Within HSE06 at r²SCAN's lattice, the F_N-v_Ga complex in wurtzite GaN (#186) (charge +1, Cs symmetry) (remark: the ground state's spin is unsure) is found to have an average F–Ga bond length over 3 bonds to the defect F of 2.092 Å.